With HSE06, we obtain for an Au atom occupying a Cd lattice site (site 2 of 2) in monoclinic ordered Mg$_{0.2}$Cd$_{0.4}$Hg$_{0.4}$Te (space group Cm, #8) (1 out of 6) a calculated widest band gap in the vicinity of the Fermi level of 0.912 eV and a calculated energy separation between the highest filled and lowest empty states of 0.000 eV.

Calculations on a Sn atom occupying a vanadium lattice site in cubic CsVCl$_{6}$ (space group F$\bar{4}$3m, #216) (1 out of 4) with PBEsol yield a calculated widest band gap in the vicinity of the Fermi level of 0.860 eV and a calculated energy separation between the highest filled and lowest empty states of 0.000 eV.

Calculations on a neutral native Se interstitial in tetragonal ordered Cd$_{0.125}$Hg$_{0.125}$Zn$_{0.75}$Se (space group P$\bar{4}$2m, #111) (32-atom supercell) with HSE06 yield a calculated widest band gap in the vicinity of the Fermi level of 1.397 eV and a calculated energy separation between the highest filled and lowest empty states of 1.397 eV.

With vdW-DF2, we obtain for a Ga atom occupying a Mg lattice site in orthorhombic ordered Mg$_{0.2}$Zn$_{0.8}$S$_{0.8}$Se$_{0.2}$ (space group Imm2, #44) (1 out of 5) (remark: doubtful: the moment doesn't fit the electron count, so bands are partly filled on this k-mesh) a calculated widest band gap in the vicinity of the Fermi level of 1.525 eV and a calculated energy separation between the highest filled and lowest empty states of 0.000 eV.